Computed values

When AlEt3 adsorbed on GaN(0001), with NH2 on three in four of the top Ga atoms and NH3 on the rest (coverage 0.95 per nm², intact) is calculated with ωB97M-V//r2SCAN+rVV10 (remark: not checked against measurements; the slab has an unscreened polarization field; counts from the monomer, though the vapour can be largely dimers), the E$_{ads}$ (negative for stable adsorption) is -1.23 eV.

We ran RPBE//rev-vdW-DF2 on the Al(CH$_{3}$)$_{3}$ adsorbate on the IrAl(110) slab with mixed Al–Ir termination and a pre-existing adlayer of 7.8 CH$_{3}$ units per nm² (1.02 nm² cell) (remark: the same calculation in rev-vdW-DF2 missed its lab check on clean surfaces; an adsorbed state may be short-lived) and found that its adsorption energy (negative values indicate binding) is 0.19 eV.